[r2SCAN molecular dynamics] ordered In0.5Ga0.5As, In primary knock-on atom (PKA), ZB with CuAu ordering, 4 As nearest neighbours, 144-atom cell, 0 K, PKA direction [-0.52 -0.3 1], 24° off the nearest-neighbour bond, straight-line miss distance 1.1 Å at the As atom 2.4 Å ahead (remark: not checked against measurements; from the kinematics of one head-on collision with a free atom): minimum incident H ion energy to transfer the threshold displacement energy (any surviving defect) = 475 eV, minimum incident He ion energy to transfer the threshold displacement energy (any surviving defect) = 126 eV, minimum incident B ion energy to transfer the threshold displacement energy (any surviving defect) = 52.1 eV, minimum incident F ion energy to transfer the threshold displacement energy (any surviving defect) = 33.7 eV, minimum incident Ar ion energy to transfer the threshold displacement energy (any surviving defect) = 21.4 eV, minimum incident As ion energy to transfer the threshold displacement energy (any surviving defect) = 17.2 eV